Simulation summary

[r2SCAN+rVV10 with HSE06 band edges] MgAg(111) [Pm-3m]/CdBr2(0001) [P63mc] [4H polytype] stack (remark: this method failed a lab check: a barrier's change between two metals on one substrate): n-type SBH = 0.0461 eV, p-type SBH = 3.84 eV
[r2SCAN+rVV10 with HSE06 band edges] Ta5N6(0001) [P63/mcm]/SrSb2O6(11-20) [P-31m] stack, coincidence cell 3 (remark: this method failed a lab check: a barrier's change between two metals on one substrate): n-type SBH = 1.97 eV, p-type SBH = 2.88 eV
[r2SCAN+rVV10 with HSE06 band edges] Pm-3m SrTiO3(100) on R-3m NaInS2(10-14): valence band offset ΔEv (positive if lower in NaInS2) = -0.802 eV, conduction band offset ΔEc (positive if lower in NaInS2) = -0.271 eV
[r2SCAN+rVV10] NaMgF3(001) [Pnma] on a GdAlO3(001) [Pnma] substrate: work of separation per unit area = 2.46 J/m^2, minimum distance across the interface d_min = 1.95 Å, interface dipole = -0.564 eV
[r2SCAN+rVV10 with HSE06 band edges] YPtSb(110) [F-43m] covered by BaS(100) [Fm-3m]: valence band offset ΔEv (positive if lower in YPtSb) = -2.36 eV, conduction band offset ΔEc (positive if lower in YPtSb) = 0.0634 eV
[r2SCAN with HSE06 band edges] Ag on top of Cd2SeTe(110) (remark: this method failed a lab check: a barrier's change between two contacts on one III–V crystal; this method failed a lab check: a barrier's change between two nitrides or other such compounds on Si or Ge): n-type SBH = 0.0871 eV, p-type SBH = 1.01 eV
[r2SCAN+rVV10] KH(100) [Fm-3m] on a BaO(100) [Fm-3m] substrate: work of separation per unit area = 0.634 J/m^2, minimum distance across the interface d_min = 2.84 Å, interface dipole = -0.102 eV
[r2SCAN+rVV10] NaI(100) [Fm-3m] on a Ba4Ta2O9(10-12) [P63/m] substrate: work of separation per unit area = 0.524 J/m^2, minimum distance across the interface d_min = 2.19 Å, interface dipole = 0.387 eV
[r2SCAN with HSE06 band edges] Co on GaP(110) (remark: this method failed a lab check: a barrier's change between two contacts on one III–V crystal; this method failed a lab check: a barrier's change between two nitrides or other such compounds on Si or Ge): n-type SBH = 1.15 eV, p-type SBH = 1.09 eV
[r2SCAN+rVV10 with HSE06 band edges] F-43m AgI(110) on Fm-3m CeO2(110): valence band offset ΔEv (positive if lower in CeO2) = 1.83 eV, conduction band offset ΔEc (positive if lower in CeO2) = 0.630 eV
[r2SCAN+rVV10] ZnSe(110) [F-43m] on a KNbO3(010) [Amm2] substrate: work of separation per unit area = 0.801 J/m^2, minimum distance across the interface d_min = 2.07 Å, interface dipole = 1.77 eV
[r2SCAN+rVV10 with HSE06 band edges] AlAs(111)A [F-43m] covered by CdCl2(0001) [R-3m]: valence band offset ΔEv (positive if lower in AlAs) = -2.12 eV, conduction band offset ΔEc (positive if lower in AlAs) = 0.764 eV
[r2SCAN+rVV10] R-3c InF3(10-14) on Pa-3 MgSe2(110): work of separation per unit area = 1.45 J/m^2, minimum distance across the interface d_min = 1.90 Å, interface dipole = 1.01 eV
[r2SCAN+rVV10] AgAlTe2(101) [I-42d] on a NaYS2(10-14) [R-3m] substrate: work of separation per unit area = 0.382 J/m^2, minimum distance across the interface d_min = 2.29 Å, interface dipole = 0.895 eV
[r2SCAN+rVV10 with HSE06 band edges] RbHoSe2(0001) [R-3m] covered by Al2O3(0001) [R-3c], coincidence cell 2 (remark: 4f levels left out): valence band offset ΔEv (positive if lower in RbHoSe2) = -4.74 eV, conduction band offset ΔEc (positive if lower in RbHoSe2) = 0.890 eV
[r2SCAN+rVV10 with HSE06 band edges] SnWO4(010) [Pnna] covered by Ga2O3(01-12) [R-3c]: valence band offset ΔEv (positive if lower in SnWO4) = -2.13 eV, conduction band offset ΔEc (positive if lower in SnWO4) = 0.722 eV
[r2SCAN+rVV10 with HSE06 band edges] Pm-3m RuAl(110) on I-42d CdGeAs2(101) (remark: this method failed a lab check: a barrier's change between two metals on one substrate): n-type SBH = -0.0331 eV, p-type SBH = 0.487 eV
[r2SCAN+rVV10] Pt(100) [Fm-3m] on an YCuO2(11-22) [P63/mmc] substrate (remark: this method failed a lab check: work of separation): work of separation per unit area = 1.85 J/m^2
[r2SCAN+rVV10] RuO2(100) [P42/mnm] on a HfSi2(010) [Cmcm] substrate: work of separation per unit area = 4.08 J/m^2, minimum distance across the interface d_min = 1.73 Å, work function of RuO2 minus that of HfSi2 = 1.35 eV
[r2SCAN+rVV10 with HSE06 band edges] F-43m ZnS(110) on Fm-3m PbS(110): valence band offset ΔEv (positive if lower in PbS) = -1.10 eV, conduction band offset ΔEc (positive if lower in PbS) = 1.86 eV
[r2SCAN+rVV10] Fm-3m Cu(100) on Pm-3m LaPb3(100): work of separation per unit area = 2.28 J/m^2, minimum distance across the interface d_min = 2.81 Å, work function of Cu minus that of LaPb3 = 1.26 eV
[r2SCAN+rVV10] CdSe(10-10) [P63mc] on a SnSe(010) [Cmcm] substrate: work of separation per unit area = 0.355 J/m^2, minimum distance across the interface d_min = 2.97 Å, interface dipole = 0.504 eV
[r2SCAN+rVV10] GaN(111)A [F-43m] on a MoS2(0001) [R3m] substrate: work of separation per unit area = 0.603 J/m^2, minimum distance across the interface d_min = 1.59 Å, interface dipole = -0.166 eV
[r2SCAN] trigonal Ti2C [#166]: volume per atom = 13.2 Å³/atom
[HSE06 + SOC] junction between MgxZn1−xO (x = 0.1875) and ZnO grown on ZnO(0001): conduction band offset ΔEc (positive if lower in Mg0.1875Zn0.8125O) = -0.268 eV, calculated bandgap of Mg0.1875Zn0.8125O = 2.86 eV, calculated bandgap of ZnO = 2.47 eV
[r2SCAN+rVV10] V(100) [Im-3m] on a TiN(100) [Fm-3m] substrate, coincidence cell 2: work of separation per unit area = 2.71 J/m^2, minimum distance across the interface d_min = 2.03 Å, work function of V minus that of TiN = 0.945 eV
[r2SCAN+rVV10] TaNi3(001) [Pmmn] on a ZnPtF6(01-12) [R-3] substrate (remark: this method failed a lab check: work of separation): work of separation per unit area = 1.30 J/m^2
[r2SCAN with HSE06 band edges] Yb3Ge5 on top of Ge(111): n-type SBH = 0.283 eV, p-type SBH = 0.369 eV
[r2SCAN] PdSn4O10 [#31]: volume per atom = 11.8 Å³/atom
[r2SCAN+rVV10 with HSE06 band edges] RuO2(100) [P42/mnm]/Na2Te(111) [Fm-3m] stack, coincidence cell 2 (remark: this method failed a lab check: a barrier's change between two metals on one substrate): n-type SBH = 1.96 eV, p-type SBH = 0.757 eV
[r2SCAN+rVV10] Cu(111) [Fm-3m] on a La2O3(0001) [P-3m1] substrate: minimum distance across the interface d_min = 2.15 Å, interface dipole = 1.85 eV
[r2SCAN+rVV10] SrNbO3(010) [Pnma] on an InBi(001) [P4/nmm] substrate: work of separation per unit area = 1.03 J/m^2, minimum distance across the interface d_min = 3.11 Å, work function of SrNbO3 minus that of InBi = -1.91 eV